Crystal & Symmetry & Case & Functional & Remark & Result & lab value \\
\hline
Hf2TaC2N & P-3m1 & - & r2SCAN & - & near-Fermi-level density of states (DOS, window half-width ≈ 0.2 eV) 0.230 states/eV per atom & - \\
Y2C electride & - & - & PBE & - & near-Fermi-level density of states (DOS, window half-width ≈ 0.2 eV) 0.921 states/eV per atom; average Fermi velocity 2.186 10⁵ m/s & - \\
CrB-type NiB & - & -2.4% biaxial strain parallel to (100), zero out-of-plane strain & r2SCAN & - & near-Fermi-level density of states (DOS, window half-width ≈ 0.2 eV) 0.255 states/eV per atom; average Fermi velocity 4.882 10⁵ m/s; direction-averaged Drude plasma frequency 5.013 eV; ρ_0λ averaged over transport directions 11.41 10⁻¹⁶ Ω m²; strain-induced change in total energy 20.08 meV/atom; ⟨σ_∥⟩ (tension positive) -18.04 GPa & - \\
L12 TiRh3 & - & with the lattice vectors of HfRh3 & LDA & - & near-Fermi-level density of states (DOS, window half-width ≈ 0.2 eV) 1.009 states/eV per atom; average Fermi velocity 3.787 10⁵ m/s & - \\
NiRuAl2 & #123 & - & PBE & - & near-Fermi-level density of states (DOS, window half-width ≈ 0.2 eV) 0.351 states/eV per atom; average Fermi velocity 5.281 10⁵ m/s; isotropic shear modulus μ (Hill approximation) 100.4 GPa; VRH-averaged elastic modulus E 253.4 GPa; stiffness matrix element C11 280.4 GPa; stiffness matrix element C12 130.5 GPa & - \\
Li & #229 & - & PBE & - & near-Fermi-level density of states (DOS, window half-width ≈ 0.2 eV) 0.481 states/eV per atom; average Fermi velocity 8.371 10⁵ m/s; isotropic shear modulus μ (Hill approximation) 4.34 GPa; VRH-averaged elastic modulus E 11.77 GPa; stiffness matrix element C11 14.88 GPa; stiffness matrix element C12 13.24 GPa & shear modulus = 4.2 GPa (β (bcc, A2)), Young's modulus = 11.4 GPa (β (bcc, A2)), C11 = 13.4 GPa (single crystal, 298 K), C12 = 11.44 GPa (bcc, single crystal, 298 K) \\
211 MAX phase Nb2AlC & - & - & PBEsol & - & near-Fermi-level density of states (DOS, window half-width ≈ 0.2 eV) 0.394 states/eV per atom & - \\
B2 RuGa & - & with the lattice vectors of RuAl & PBE & - & near-Fermi-level density of states (DOS, window half-width ≈ 0.2 eV) 0.909 states/eV per atom; average Fermi velocity 4.724 10⁵ m/s; isotropic shear modulus μ (Hill approximation) 100.8 GPa; VRH-averaged elastic modulus E 263.3 GPa; stiffness matrix element C11 328.0 GPa; stiffness matrix element C12 175.9 GPa & - \\
PbBe2P2 & P-3m1 & - & WC & - & near-Fermi-level density of states (DOS, window half-width ≈ 0.2 eV) 0.180 states/eV per atom & - \\
RbO2 & #139 & with the lattice vectors of BaO2 & PBEsol & - & near-Fermi-level density of states (DOS, window half-width ≈ 0.2 eV) 1.758 states/eV per atom; average Fermi velocity 1.206 10⁵ m/s; stiffness matrix element C11 81.09 GPa; stiffness matrix element C12 90.33 GPa; stiffness matrix element C13 12.85 GPa; stiffness matrix element C33 104.7 GPa & - \\
NiIn2 & I4/mcm & - & r2SCAN & - & near-Fermi-level density of states (DOS, window half-width ≈ 0.2 eV) 0.415 states/eV per atom & - \\
Rh3Ag & #123 & - & r2SCAN & - & near-Fermi-level density of states (DOS, window half-width ≈ 0.2 eV) 0.980 states/eV per atom; average Fermi velocity 4.085 10⁵ m/s; isotropic shear modulus μ (Hill approximation) 96.55 GPa; VRH-averaged elastic modulus E 250.6 GPa; stiffness matrix element C11 381.9 GPa; stiffness matrix element C12 104.7 GPa & - \\
IrCu & P4/mmm & - & r2SCAN & - & near-Fermi-level density of states (DOS, window half-width ≈ 0.2 eV) 1.464 states/eV per atom; average Fermi velocity 3.573 10⁵ m/s; isotropic shear modulus μ (Hill approximation) 78.41 GPa; VRH-averaged elastic modulus E 213.1 GPa; stiffness matrix element C11 382.9 GPa; stiffness matrix element C12 209.3 GPa & - \\
NaCl-type LaAs & - & - & PBEsol & doubtful & near-Fermi-level density of states (DOS, window half-width ≈ 0.2 eV) 0.111 states/eV per atom & - \\
BaAlSi & #187 & - & optB88-vdW & - & near-Fermi-level density of states (DOS, window half-width ≈ 0.2 eV) 0.544 states/eV per atom; average Fermi velocity 4.431 10⁵ m/s & - \\
omega-Ti & - & - & PBE & - & near-Fermi-level density of states (DOS, window half-width ≈ 0.2 eV) 0.935 states/eV per atom; average Fermi velocity 2.308 10⁵ m/s & - \\
InAuPdCu & #156 & - & PBEsol & - & near-Fermi-level density of states (DOS, window half-width ≈ 0.2 eV) 0.328 states/eV per atom; average Fermi velocity 8.144 10⁵ m/s; direction-averaged Drude plasma frequency 6.341 eV; intraband plasma frequency ω_p (E ∥ ab) 6.529 eV; ω_p ∥ c 5.946 eV; ρ_0λ averaged over transport directions 11.26 10⁻¹⁶ Ω m² & - \\
L12 Ag3Au & - & - & BLYP & doubtful & near-Fermi-level density of states (DOS, window half-width ≈ 0.2 eV) 0.314 states/eV per atom; average Fermi velocity 10.10 10⁵ m/s & - \\
CaZn2Sb2 & P-3m1 & - & PBE+D3(BJ) & - & near-Fermi-level density of states (DOS, window half-width ≈ 0.2 eV) 0.043 states/eV per atom & - \\
ZrMoN2 & #187 & - & LDA & - & near-Fermi-level density of states (DOS, window half-width ≈ 0.2 eV) 0.538 states/eV per atom; average Fermi velocity 2.636 10⁵ m/s & - \\
beta-LiAl & #227 & external pressure of 10 GPa & LDA & - & near-Fermi-level density of states (DOS, window half-width ≈ 0.2 eV) 0.148 states/eV per atom & - \\
Hf2NbCN2 & #107 & - & AM05 & - & near-Fermi-level density of states (DOS, window half-width ≈ 0.2 eV) 0.287 states/eV per atom & - \\
AuAgIn & F-43m & - & LDA & - & near-Fermi-level density of states (DOS, window half-width ≈ 0.2 eV) 0.378 states/eV per atom; average Fermi velocity 11.57 10⁵ m/s & - \\
HfTiC2 & #129 & - & r2SCAN & - & near-Fermi-level density of states (DOS, window half-width ≈ 0.2 eV) 0.133 states/eV per atom; isotropic shear modulus μ (Hill approximation) 189.4 GPa; VRH-averaged elastic modulus E 452.4 GPa; stiffness matrix element C11 497.6 GPa; stiffness matrix element C12 127.1 GPa; stiffness matrix element C13 112.8 GPa & - \\
VNbN2 & P-6m2 & on the lattice of HfNbN2 & PBEsol & - & near-Fermi-level density of states (DOS, window half-width ≈ 0.2 eV) 0.425 states/eV per atom; average Fermi velocity 2.788 10⁵ m/s; direction-averaged Drude plasma frequency 2.896 eV; intraband plasma frequency ω_p (E ∥ ab) 2.779 eV; ω_p ∥ c 3.116 eV; ρ_0λ averaged over transport directions 17.99 10⁻¹⁶ Ω m² & - \\
NiCuAl2 & #123 & with the lattice vectors of PtCuAl2 & PBEsol & - & near-Fermi-level density of states (DOS, window half-width ≈ 0.2 eV) 0.252 states/eV per atom; average Fermi velocity 9.089 10⁵ m/s; highest spin magnetic moment among all atomic sites 0.000 μ_B; direction-averaged Drude plasma frequency 6.799 eV; intraband plasma frequency ω_p (E ∥ ab) 6.567 eV; ω_p ∥ c 7.241 eV & - \\
Cu & Fm-3m & +1% uniaxial strain along [111] & r2SCAN & - & near-Fermi-level density of states (DOS, window half-width ≈ 0.2 eV) 0.286 states/eV per atom; average Fermi velocity 11.41 10⁵ m/s; direction-averaged Drude plasma frequency 9.243 eV; intraband plasma frequency ω_p (E ∥ ab) 9.251 eV; ω_p ∥ c 9.225 eV; ρ_0λ averaged over transport directions 6.602 10⁻¹⁶ Ω m² & unstrained Cu (Fm-3m): plasma energy = 9.3 eV (bulk), plasma energy = 8.76 eV (Drude fit to optical data), plasma energy = 8.9 eV \\
Ag2AuGe & #216 & - & PBEsol & - & near-Fermi-level density of states (DOS, window half-width ≈ 0.2 eV) 0.189 states/eV per atom; average Fermi velocity 10.58 10⁵ m/s; stiffness matrix element C11 115.7 GPa; stiffness matrix element C12 117.6 GPa; stiffness matrix element C44 35.29 GPa & - \\
B2 TiRu & Pm-3m & - & r2SCAN & - & near-Fermi-level density of states (DOS, window half-width ≈ 0.2 eV) 0.237 states/eV per atom; average Fermi velocity 6.653 10⁵ m/s & - \\
InGaSbP3 & #156 & - & r2SCAN & - & near-Fermi-level density of states (DOS, window half-width ≈ 0.2 eV) 0.149 states/eV per atom & - \\
HfRu3 & #221 & - & LAK & - & near-Fermi-level density of states (DOS, window half-width ≈ 0.2 eV) 1.100 states/eV per atom; average Fermi velocity 4.733 10⁵ m/s & - \\
Ni3AgIn2 & #187 & - & PBEsol & - & near-Fermi-level density of states (DOS, window half-width ≈ 0.2 eV) 0.580 states/eV per atom; isotropic shear modulus μ (Hill approximation) 47.69 GPa; VRH-averaged elastic modulus E 126.6 GPa; stiffness matrix element C11 196.8 GPa; stiffness matrix element C12 107.2 GPa; stiffness matrix element C13 69.66 GPa & - \\